Computed values

Formula & Space group & System & Method & me* [mₑ] \\
\hline
SnGeSi2O8 & P3 & at 6 GPa & PBEsol+D3(BJ) & 0.67 \\
CuMn2BiSe4 (copper manganese bismuth selenide) & Cm & +2% [010] uniaxial strain, lateral dimensions fixed & PBEsol & 0.92 \\
ordered Ge0.5Si0.5O2 & C2 & - & PBEsol & 0.76 \\
MgCdGe2P4 & I-4 & -1.2% biaxial strain in the (001) plane & vdW-DF & 0.15 \\
Mg3Y2Bi4 & P-43m & - & PBE & 0.13 \\
Sn3TeSe3S2 & R3 & - & PBE & 0.29 \\
Sc2SeTe2 & - & freestanding sheet & PBE & 0.55 \\
Ag2MgHgAs2S6 & P1 & - & mBJ & 0.68 \\
Hg2TeO3 & Pma2 & - & PBE+D3(BJ) & 0.67 \\
ZrSnGe4Si2O16 & Cm & -2.4% [001] uniaxial strain, lateral dimensions fixed & r2SCAN & 0.36 \\
BaSiN2 & R3m & - & rSCAN & 0.26 \\
Sc2GaAl2Sb5 & Cc & - & LDA & 0.64 \\